Computed values

[DFT (LDA)] SnCdO2 in P4mm, No. 99, constrained to the SnZnO2 lattice: lowest optical phonon frequency at Γ (imaginary shown as negative) = 114.2 1/cm
[DFT (r2SCAN)] NaCd2 in Fd-3m: lowest optical phonon frequency at Γ (imaginary shown as negative) = 50.97 1/cm
[DFT-PBEsol] ordered Hf0.5Zr0.5O2 in Cmmm, No. 65, under uniaxial strain of +0.8% in the [001] direction: lowest optical phonon frequency at Γ (imaginary shown as negative) = 108.1 1/cm, mean high-frequency relative permittivity = 4.948, zero-frequency electronic refractive index (directional average) = 2.224
[MACE-MPA-0+D3(BJ) (machine-learned potential)] GaB3N2P2 in Imm2, No. 44, -0.8% (010) biaxial strain (remark: doubtful: it relaxed to a cell whose proportions differ from the given one's by over 8%): lowest optical phonon frequency at Γ (imaginary shown as negative) = -40.01 1/cm
[DFT-PBEsol] Sc3GaN4 in R-3m, on the lattice of Sc3InN4: lowest optical phonon frequency at Γ (imaginary shown as negative) = 72.17 1/cm, mean high-frequency relative permittivity = 10.39
[DFT (r2SCAN)] ThSb2 in P4/nmm, No. 129, +1.5% biaxial (110) strain at constant perpendicular cell length: lowest optical phonon frequency at Γ (imaginary shown as negative) = 46.50 1/cm
[DFT-PBEsol] 3C-SiC, under uniaxial strain of +3% in the [110] direction: lowest optical phonon frequency at Γ (imaginary shown as negative) = 753.3 1/cm, mean high-frequency relative permittivity = 7.119, zero-frequency electronic refractive index (directional average) = 2.668; vs experimental value: unstrained SiC (3C, F-43m): electronic permittivity = 6.52 (index squared extrapolated to zero photon energy, refractive index extrapolation); unstrained SiC (cubic, F-43m): refractive index = 2.65 (at 589 nm)
[GFN1-xTB (tight binding)] B3N2P in Imm2, No. 44, shear strain of +3% between the [001] and [100] directions: lowest optical phonon frequency at Γ (imaginary shown as negative) = 351.9 1/cm
[DFT-PBEsol] NaAgHgO2 in I4mm, No. 107: lowest optical phonon frequency at Γ (imaginary shown as negative) = 53.79 1/cm
[MACE-MPA-0 (machine-learned potential)] CuSn2CdO4 in Pm: lowest optical phonon frequency at Γ (imaginary shown as negative) = 59.03 1/cm
[MACE-MPA-0+D3(BJ) (machine-learned potential)] ordered SnS1.8Se0.2 in P3m1, No. 156: lowest optical phonon frequency at Γ (imaginary shown as negative) = 15.91 1/cm
[PET-OMAD-S (machine-learned potential)] Zn2Ag2AlAs in P4mm, No. 99: lowest optical phonon frequency at Γ (imaginary shown as negative) = 25.65 1/cm
[MACE-MPA-0 (machine-learned potential)] antifluorite Mg2Sn in Fm-3m, at 2 GPa: lowest optical phonon frequency at Γ (imaginary shown as negative) = 203.4 1/cm
[DFT-PBEsol] SrN2 in I4/mmm, No. 139: lowest optical phonon frequency at Γ (imaginary shown as negative) = 244.9 1/cm
[GFN1-xTB (tight binding)] In6P5As in C222, No. 21, -2.4% biaxial (001) strain at constant perpendicular cell length: lowest optical phonon frequency at Γ (imaginary shown as negative) = 27.15 1/cm
[PET-OMAD-S+D3(BJ) (machine-learned potential)] InAlPBi in Pm: lowest optical phonon frequency at Γ (imaginary shown as negative) = 20.76 1/cm